DFT results

With HSE06, we obtain for the V_Mg–Al_Mg complex in MgO (charge +1, spin 1, about C2v symmetry, nucleus: Mg with 6 O at 2.05 to 2.14 Å, 2.14 Å from the atom with the most spin, mean of 4 alike) (remark: the isotropic part lacks core polarization) a magnesium-25 hyperfine interaction along the principal axis of weakest coupling of 0.84 MHz, a ²⁵Mg A-tensor eigenvalue ranked second by absolute value of 1.16 MHz and a largest-magnitude principal value of the ²⁵Mg hyperfine tensor of 1.20 MHz.